{"formula": "SrBr2·H2O", "sg": "Pnma", "case": "(101) surface plane, outermost layer H, subsurface Br, O and H, from the bulk band edges", "xc": "HSE", "ionisation energy [eV]": 6.6}
{"formula": "K2TeOF4", "sg": "Cmcm", "case": "(010) surface plane, outermost layer K, subsurface TeF4, from the bulk band edges", "xc": "r²SCAN", "ionisation energy [eV]": 5.8}
{"formula": "K3BP2", "sg": "C2/c", "case": "(110) surface plane, outermost layer P, subsurface K, from the bulk band edges", "xc": "HSE", "ionisation energy [eV]": 4.0}
{"formula": "baddeleyite-type NbON", "case": "(100) surface plane, outermost layer O, subsurface Nb, from the bulk band edges", "xc": "HSE", "ionisation energy [eV]": 7.8}
{"formula": "RbH2I3O9", "sg": "P1", "case": "(001) surface, ending in IO (out of IO2) over H (out of HI) and O, from the bulk band edges", "xc": "HSE", "ionisation energy [eV]": 6.8}
{"formula": "MnInGaF6", "sg": "P312", "case": "(2-1-14) surface plane, outermost layer 2 F (out of MnInGaF4), subsurface F, MnInGaF2 (out of MnInGaF4) and F, from the bulk band edges", "xc": "r²SCAN+U", "ionisation energy [eV]": 6.4}
{"formula": "HfNb3O6", "sg": "R-3", "case": "(21-34) surface plane, outermost layer Hf0.5Nb0.5O2 (out of HfNb3O6), subsurface Hf0.5Nb2.5O4 (out of HfNb3O6) and HfNb3O6, from the bulk band edges", "xc": "HSE", "ionisation energy [eV]": 3.9}
{"formula": "Ag2ZnGeTe4", "sg": "I-4", "case": "(001) surface plane, outermost layer half a layer of AgZn, subsurface 2 Te, from the bulk band edges", "xc": "HSE", "ionisation energy [eV]": 4.5}